First-principles data

compound	symmetry	case	method	work function [eV]
Ni3GaSi2	P6/mmm	(30-31) surface, no spin	r2SCAN	4.9
(211)-oriented tetragonal LuMn4Si2 surface	#136	-	r2SCAN	4.1
(11-22)-oriented trigonal Nb4Mn6BeZn surface	#164	-	r2SCAN	4.0
Mn2Co4SiAs	P21/m	(100) surface	r2SCAN	4.1
(110)-oriented orthorhombic La4Mn3AlSi4B12 surface	#21	-	r2SCAN	3.6
(118)-oriented tetragonal Mo3Cr surface	#129	-	r2SCAN	4.0
(201)-oriented orthorhombic CuAsTe surface	#62	-	r2SCAN	4.7
CeCoB4	Cmmm	(111) surface	r2SCAN	3.4
Co3Ga2Ge	Cmmm	(010) surface	r2SCAN	4.7
(041)-oriented orthorhombic Li2Au5Al surface	#55	-	r2SCAN	4.4
(310)-oriented cubic Mn3SnB surface	#221	-	r2SCAN	4.2
(110)-oriented L12 Fe3Ge surface	-	-	r2SCAN+rVV10	4.1
(01-12)-oriented rhombohedral Y2Co3Ru surface	#166	-	r2SCAN	3.2
(11-20)-oriented rhombohedral Ga2SnTe surface	#160	-	r2SCAN+rVV10	4.4
A15 Nb3Al	Pm-3n	(211) surface	PBEsol	4.0
W3Al8	C2/m	(31-2) surface	r2SCAN	4.6
(001)-oriented tetragonal Sc2V5Co6Sb7 surface	#119	-	PBEsol	3.1
(501)-oriented orthorhombic Ni3Pt4 surface	#71	-	r2SCAN	4.9
(100)-oriented orthorhombic NbV2Mn6 surface	#69	-	r2SCAN	4.4
(013)-oriented orthorhombic Ni4Pd surface	#71	-	r2SCAN+rVV10	4.7
(331)-oriented cubic ScFe2 surface	#227	-	r2SCAN	3.5
(10-11)-oriented hexagonal Y2BiSe surface	#194	-	r2SCAN	3.8
(001)-oriented Cu2Sb-type manganese aluminum germanide surface	#129	-	PBEsol	4.6
(10-10)-oriented hexagonal AlVN2 surface	#194	-	r2SCAN	3.3
(001)-oriented tetragonal TaNb4Fe4As4 surface	#87	-	r2SCAN	4.2
(02-21)-oriented rhombohedral Ni3Ge2 surface	#166	spin polarization neglected	r2SCAN	4.8
trüstedtite (trinickel tetraselenide)	-	(211) surface plane	r2SCAN	5.3
(101)-oriented monoclinic Sc2NiCu surface	#11	spin polarization neglected	r2SCAN	3.0
(10-10)-oriented hexagonal NbWFe4 surface	#186	-	r2SCAN	4.3
(10-11)-oriented rhombohedral MgTi4Mn2 surface	#166	-	r2SCAN	3.6
(211)-oriented cubic Ta3W surface	#223	-	r2SCAN	4.2
(11-22)-oriented trigonal Ga2IrO6 surface	#149	-	r2SCAN	6.8